First-principles data

Ti-doped β-Ga2O3 (C2/m, 1.67% of Ga sites substituted, 6.3×10²⁰ cm⁻³) (periodically repeated neutral dopants, site with 6 O neighbors, r2SCAN lattice constants of the pristine host, no SOC) was studied in LAK on r2SCAN geometries (remark: not checked against measurements; dopant states pin the Fermi level, so the carrier count is an estimate), where its average energy of the lowest minority-spin Ti d-like level in the conduction band referenced to the VBM equals 5.31 eV, its E_min(Ti d, minority spin, CB) − E_VBM equals 5.20 eV, its top of the lowest Ti d level in the minority-spin channel of the conduction band above the valence band maximum equals 5.40 eV, its occupancy of the lowest-energy minority-spin Ti d-like state in the CB equals 0.0 % and its Ti-projected weight of the lowest spin-minority Ti d state in the conduction band equals 76 %.